crystal  space group  functional  crystallographic density Dx [g/cm^3]  decomposition energy (negative if stable) [meV atom⁻¹]  cohesion energy [eV/atom]  total density of states (TDOS) at EF [per eV per atom]
intermetallic GdPdGa  Pnma, #62  DFT-PBE  9.07  -61  4.21  0.66